Formula	Space group	Case	Method	Remark	Result
amorphous oxide of Ga and Zn in the atomic ratio 1:5	-	Zn atom (bonded to 4 O; 3.19 Å from the defect) at an O vacancy (charge +2; the missing O was bonded to 1 Ga and 3 Zn; nearest metals Zn at 2.3 Å, Zn at 2.4 Å, Ga at 2.7 Å, Zn at 2.7 Å and Zn at 3.2 Å)	DFT-r2SCAN	such values missed their lab check; a learned potential made the glass	⁶⁷Zn quadrupolar coupling constant C_Q -11.2 MHz; quadrupole asymmetry parameter η 0.23
wurtzite Al0.67Sc0.33N with Be on 8.33% of the cation sites and O on 8.33% of the anion sites	-	stress-free, one quasi-random Al28Sc16Be4N44O4 cell, single domain	DFT-PBEsol	not checked against measurements; functionals disagree widely	piezoelectric modulus e33 2.76 C m⁻²
reaction of adsorbed HCl with adsorbed O to give adsorbed OH and adsorbed Cl on the Si-terminated (111) surface of CoSi2	-	-	rev-vdW-DF2	not checked against measurements	energy change of the surface reaction, each species adsorbed on its own -1.29 eV
O2 as a molecular interstitial in an amorphous oxide with cation composition In:Zn = 1:2	-	at a site beside a void where it rests at charge 0 as a triplet O2 molecule, with O bonded to In at 2.52 Å, In at 2.55 Å, and O bonded to Zn at 2.49 Å, Fermi level at the conduction band minimum, against O2 gas	DFT-r2SCAN	a learned potential made the glass; not checked against measurements, and a related check on crystals missed; without dispersion; one site in one model; includes a lasting rearrangement of the glass	E_f (q = -2) 0.32 eV
freestanding HfO2 membrane with (-101) faces and 8 cation layers, derived from the monoclinic P21/c polymorph	-	after adsorption of 1 NH3 per 35 Å² on each of the two surfaces	r²SCAN+rVV10	not checked against measurements; sensitive to the arrangement of H	⟨d(NH3–cation)⟩ for NH3 bound to 1 cation (lower-vacuum-level surface) 2.35 angstrom; mean q_Bader of NH3 bound to 1 cation (face with lower E_vac) 0.06 e; average metal–oxygen bond distance for O bonded to 2 cations on the side with the lower vacuum level 2.05 angstrom; mean Bader charge on O atoms coordinated by 2 cations on the lower-vacuum-level face -1.30 e; average metal–oxygen bond distance for O bonded to 3 cations on the side with the lower vacuum level 2.10 angstrom; mean Bader charge on O atoms coordinated by 3 cations on the lower-vacuum-level face -1.31 e
SnO2 (P42/mnm) doped on the O site at an atomic ratio Br/(Br+O) of 2.08% (1.1×10²¹ cm⁻³)	-	periodic array of neutral dopants, at the undoped r2SCAN lattice, site symmetry m, no spin-orbit coupling	LAK on r²SCAN geometries	not checked against measurements; another form is close in energy, and other methods may prefer it	impurity potential seen by electrons 1.50 eV from EC at a crystal momentum transfer of 0.65 Å⁻¹ (rms matrix element × V_cell) 62 eV Å³
surface reaction Ta(NH)Cl4(a) → TaNCl4(a) + H(a) on the N termination of ε-TaN(10-11)	-	-	rev-vdW-DF2	the barrier may be far too high, as the path may not begin at the reactant's lowest pose	transition-state N–H bond length for the bond being broken 1.39 angstrom; absolute value of the transition-state imaginary frequency, frozen slab 1436 cm-1; transition-state net Bader charge of the adsorbate -1.39 e; ZPVE correction to the forward barrier height -0.10 eV
gas-phase reaction SiCl(CH3)3 + Si(NH2)(OSiH3)3 → Si(CH3)3(NH2) + SiCl(OSiH3)3	-	second reactant: a molecular model of an amino group on oxide; surface modeled: silicon oxynitride	ωB97M-V//ωB97X-D3(BJ)	not checked against measurements	enthalpy change at 298 K from the separated reactants to the singlet activated complex of step 2 of 2 33.4 kJ mol⁻¹
β-Si3N4(0001) terminated with 6.0 NH2 and 6.0 NH groups per nm²	-	reaction N-H* + SiH3(NSi2H6) → N-SiH3* + disilazane (first ligand exchange), slab model with a 1.50 nm² lateral cell	transition-state theory on ωB97M-V//r²SCAN+rVV10 with a CCSD(T) cluster correction	r2SCAN+rVV10 missed its lab check on barriers; a higher saddle may lie on the way; a lower path may exist	lg(r/s⁻¹) per free surface site, gas → TS, 1 Torr, 100 °C -8.8; lg(r/s⁻¹) per free surface site, gas → TS, 1 Torr, 200 °C -7.1; lg(r/s⁻¹) per free surface site, gas → TS, 1 Torr, 300 °C -5.9; lg(r/s⁻¹) per free surface site, gas → TS, 1 Torr, 400 °C -5.1; log10 of the rate constant in s⁻¹ from the adsorbed state at 100 °C -3.4; log10 of the rate constant in s⁻¹ from the adsorbed state at 200 °C -0.3
hydrolysis of the Si–O bond of SiF3-OH in aqueous solution	-	in neat water with 3 additional explicit waters, associative route	PBE0-D3(BJ)/SMD//B3LYP-D4	this method missed its lab check	effective activation Gibbs energy at 25 °C (maximum rise above the lowest preceding minimum, reactants included) 23.0 kJ mol⁻¹; common logarithm of the transition-state theory (TST) rate per bond per second in pure water at 25 °C 8.8
C2H4/Rh(211)	-	slab area 1.07 × 10⁻¹⁴ cm² per cell	rev-vdW-DF2	a forced packing, past saturation	work function at an adsorbate density of 7.5 nm⁻² 4.21 eV; Bader net charge per adsorbed species (mean) at 7.5/nm² -0.18 e
zinc-blende CdS	F-43m	Sb on S's site	DD-RSH-CAM	-	distance between Sb and its nearest neighbor Cd in the 0 charge state 2.73 angstrom; Sb displacement from the ideal lattice site, charge state 0 0.03 angstrom